Calculated properties

At the LDA level, Ba2La2Ag2SeS5 (Cm) shows a mean electron effective mass of 0.26 m_e.

According to DD-r2SCANH, GeTe2 (Fdd2) (+3% biaxial strain in the (001) plane) has a calculated smallest direct gap of 1.568 eV.